rVV10 gives AlAsC2Mn4 (P-6m2) (spins ferromagnetic) a net magnetic moment μ of 0.8 μB per atom.
v2-sregTM predicts that the strontium iron selenide SrFe2Se4 (I4/m) (+2.4% biaxial strain in the (001) plane, other dimensions held) has a net magnetic moment μ of 0.8 μB per atom.
PBEsol predicts that the Fe-Ir-Cu compound FeIr6Cu (P4/mmm) (-1.2% uniaxial strain along [110]) has a net magnetic moment μ of 0.3 μB per atom.
r2SCAN predicts that the cobalt nickel boride CoNi7B4 (Cmm2) has a net magnetic moment μ of 0.1 μB per atom.
PBEsol gives rock-salt NV (Fm-3m) (on the lattice of TiN) a net magnetic moment μ of 0.0 μB per atom.
HSE06 gives the calcium cobalt selenide Ca4CoSe5 (R-3m) a net magnetic moment μ of 0.3 μB per atom.
LDA predicts that MnNbCo4 (F-43m) has a net magnetic moment μ of 1.2 μB per atom.
r2SCAN predicts that MnLi4Au (Cmmm) (remark: not the ground state) has a net magnetic moment μ of 0.0 μB per atom.
HSE06 gives the barium iron oxide BaFe4O7 (P6_3/m) (remark: not the ground state) a net magnetic moment μ of 1.7 μB per atom.
PBEsol predicts that CuFeO3SeSr2 (P4/nmm) has a net magnetic moment μ of 0.5 μB per atom.
LDA gives the V-Ga compound VGa12 (Im-3) a net magnetic moment μ of 0.0 μB per atom.
r2SCAN gives the Ga-Mn-Ir compound GaMnIr2 (P4/mmm) a net magnetic moment μ of 1.0 μB per atom.
LDA gives the manganese silicide Mn3Si (P6_3/mmc) (on the lattice of Mn3Ge) a net magnetic moment μ of 0.5 μB per atom.
v2-sregTM gives AsCaHMn (P4/nmm) a net magnetic moment μ of 0.5 μB per atom.
PBEsol gives CrCu5 (Cmmm) (on the lattice of CrPt5) a net magnetic moment μ of 0.7 μB per atom.
rev-vdW-DF2 gives CrP2Se6 (R3) (+3% biaxial strain in the (0001) plane) a net magnetic moment μ of 0.2 μB per atom.
SOGGA gives the Fe-Pt-Pd-Ni compound FePtPdNi (I-4m2) a net magnetic moment μ of 1.1 μB per atom.
MVS gives the Mn-Pt-Cu compound Mn3Pt4Cu (P4/mmm) (remark: not the ground state) a net magnetic moment μ of 1.7 μB per atom.
optB86b-vdW gives the vanadium oxide VO2 (I4_1/amd) a net magnetic moment μ of 0.3 μB per atom.
TASK predicts that the gadolinium palladium boride GdPd3B (Pm-3m) has a net magnetic moment μ of 1.4 μB per atom.
TM predicts that the La-Fe-Al compound LaFe4Al8 (I4/mmm) (-2.25% biaxial strain in the (001) plane) has a net magnetic moment μ of 0.4 μB per atom.
r2SCAN predicts that Sr2FeAsO6 (I4/m) (spins alternating (101) planes) has a net magnetic moment μ of 0.0 μB per atom.
HSE06 gives the Co-Pt-Ni compound Co3PtNi2 (P2/m) (remark: doubtful: the cell isn't fully relaxed) a net magnetic moment μ of 1.4 μB per atom.
AM05 predicts that the Zr-Mn-Pd compound ZrMn2Pd9 (P4/mmm) has a net magnetic moment μ of 0.7 μB per atom.